First-principles data

Calculations on TaMo₃B₂C₂ in Amm2 with r²SCAN yield a real part of the dielectric function at 633 nm of 11 and an imaginary dielectric function ε2(633 nm) of 31.

With r²SCAN, we obtain for LaMg3Ag in Pnma a ⟨V_Bader⟩(La) of 30.7 Å3, a ⟨V_Bader⟩(Mg) of 15.7 Å3 and a ⟨V_Bader⟩(Ag) of 48.6 Å3.